bare TiN(100) slab, reaction phenol → C6H5O* + H* (by C-H scission, with the H going to the surface's N), simulation cell cross-section 1.16 nm²; r²SCAN+rVV10 (remark: this method missed its lab check on barriers); activation barrier (from the adsorbed state) 1.33 eV; transition-state energy (relative to the separated reactants) 0.21 eV